First-principles data

Formula, Space group, Case, Method, Remark, Result
CdHg2SeTe2, C2, -, r²SCAN, -, mh* (harmonic average over directions) 1.784 m_e
BiSbSTe2, Cm, -, SCAN, -, mh* (harmonic average over directions) 0.238 m_e
KNaMnH6, F-43m, -, r²SCAN, doubtful, mh* (harmonic average over directions) 1.928 m_e
TlIn4I5, Immm, -, WC, doubtful, mh* (harmonic average over directions) 0.291 m_e
Al3PAs2, P63mc, -, GGA-PBEsol, -, mh* (harmonic average over directions) 0.317 m_e; polycrystalline shear modulus in the Voigt-Reuss-Hill approximation 39.72 GPa; VRH Young's modulus 101.6 GPa; elastic constant C11 135.6 GPa; elastic constant C12 53.87 GPa
H3CdSI3, P1, "2D slab, N = 2 layers", GAM, -, mh* (harmonic average over directions) 1.353 m_e
BeHgZn3Te5, Imm2, -, N12, -, mh* (harmonic average over directions) 0.189 m_e
Al3B5N5P3, Cm, "2D slab, 1-layer-thick film", rVV10, -, mh* (harmonic average over directions) 0.336 m_e
TlInZrBr6, R3, -, r2SCAN+rVV10, -, "mh* (harmonic average over directions) 2.104 m_e; E_mix (ref. Tl2ZrBr6 and In2ZrBr6, both R-3) 0.090 meV per atom"
Fr3KBr4, Cmmm, -, LDA, doubtful, mh* (harmonic average over directions) 1.364 m_e
Mg2GeO4, Fd-3m, -, mTASK, -, mh* (harmonic average over directions) 1.028 m_e
CaInClBr2, Cmcm, -, r²SCAN, -, mh* (harmonic average over directions) 1.316 m_e
ordered Mg0.8Zn0.2S0.8Te0.2, Cm, -, HLE17, -, mh* (harmonic average over directions) 0.409 m_e
RbKNaReO4, I-4, -, r²SCAN, doubtful, mh* (harmonic average over directions) 7.316 m_e
Cs2OsO2Cl4, I4/mmm, -, GGA-PBEsol, -, mh* (harmonic average over directions) 2.612 m_e
Mg5VO6, C2/m, -, r²SCAN, doubtful, mh* (harmonic average over directions) 5.521 m_e
Mg2HgZnS4, I-42m, -, GGA-PBEsol, -, mh* (harmonic average over directions) 0.434 m_e; polycrystalline shear modulus in the Voigt-Reuss-Hill approximation 20.51 GPa; VRH Young's modulus 55.53 GPa; elastic constant C11 80.39 GPa; elastic constant C12 56.98 GPa; elastic constant C13 54.69 GPa
Tl3OAt, P63/mmc, -, r2SCAN+D4, -, mh* (harmonic average over directions) 0.375 m_e
SrMgSe2, R-3m, -, r²SCAN, -, mh* (harmonic average over directions) 0.419 m_e
ordered Mg0.125Hg0.125Zn0.75S0.5Se0.5, Fmm2, -, LDA, -, mh* (harmonic average over directions) 0.259 m_e
BiYO3, Pna21, -, GGA-PBEsol, -, mh* (harmonic average over directions) 2.189 m_e; median optical transition energy 6.220 eV
Ca2PbI6, P-31m, "2D slab, 1-layer-thick film", LDA, -, mh* (harmonic average over directions) 1.276 m_e
CrAsS4, C2/m, -, r2SCAN+rVV10, doubtful, mh* (harmonic average over directions) 1.511 m_e
Zn4In2AsPN8, Pm, -, r²SCAN, doubtful, mh* (harmonic average over directions) 1.012 m_e
ordered Ba0.5Sr0.5In2O4, Pm, -, GGA-PBEsol, -, "mh* (harmonic average over directions) 1.447 m_e; median optical transition energy 7.761 eV; E_mix (ref. BaIn2O4 and SrIn2O4, both P21/m) 5.074 meV per atom"
Bi4Sb2Se4Te5, Cm, "sheet, 1 layer", r2SCAN+D3(BJ), -, mh* (harmonic average over directions) 0.636 m_e
nickel dioxide, R-3m, "2D slab, N = 2 layers", rVV10, doubtful: two programs disagree under rVV10, mh* (harmonic average over directions) 3.034 m_e
Sr2YScAg2S2Se4, C2/m, -, r²SCAN, -, "mh* (harmonic average over directions) 0.451 m_e; polycrystalline shear modulus in the Voigt-Reuss-Hill approximation 29.32 GPa; VRH Young's modulus 74.71 GPa; E_mix (ref. SrYAgSSe2 and SrScAgSSe2, both Cmcm) 1.555 meV per atom; Poisson's ratio (Hill) 0.274; longitudinal sound velocity vl (polycrystalline) 4.239 km s⁻¹"
HfPtS3Se, Pm, "2D slab, N = 2 layers", MS-PBEl, -, mh* (harmonic average over directions) 0.815 m_e
PbSnTe2, Amm2, "2D slab, N = 2 layers", rSCAN, -, mh* (harmonic average over directions) 0.119 m_e
ordered Zn1.5Cd0.5GaNO2, P1, -, r²SCAN, -, "mh* (harmonic average over directions) 0.521 m_e; E_mix (ref. Zn2GaNO2 and Cd2GaNO2, both Cmc21) 8.846 meV per atom"
CaAl2Te4, P4/nbm, -, r²SCAN, -, mh* (harmonic average over directions) 0.510 m_e